Calculated properties

[r2SCAN] Si2SnGeO8 [Cmm2], neutral O vacancy (next to 1 Ge, 1 Si and 1 Sn), 24-atom cell: calculated maximum bandgap in the neighbourhood of the Fermi energy = 2.428 eV, calculated highest occupied to lowest unoccupied eigenvalue gap = 2.428 eV